Hg2Cd3SeS4 (space group I-4m2, #119); HSE06, with r2SCAN's spin-orbit correction; computed absorber band gap in the cell 1.01 eV
CoO2 (space group I-42d); r2SCAN+U; heat of formation -0.64 eV/atom
Zn3CoO4 (space group P3m1); r2SCAN+U; computed band gap 1.11 eV
CaCuZnMnSe4 (space group Pc); DFT (r2SCAN); density 4.44 g/cm3; energy above the convex hull of competing phases 150 meV/atom; cohesive energy Ec 3.53 eV/atom; N(EF) 0.47 per eV per atom
Sr2AlIrS5 (space group Cmcm); DFT (r2SCAN); total magnetic moment per atom 0.00 μ_B/atom
Ba4Sb2O9 (space group C2/c, #15); DFT (r2SCAN); volume 16.5 Å3/atom
MnCuZnP2 (space group C2/m, #12); r2SCAN+rVV10; total magnetic moment per atom 0.00 μ_B/atom
BaCu4N2 (space group P-1); DFT (r2SCAN); largest local moment 0.22 μ_B; saturation magnetization 0.00 T; Fermi-level spin polarization magnitude 0.00 %; lowest energy among non-FM spin configurations, referenced to FM -57 meV per magnetic atom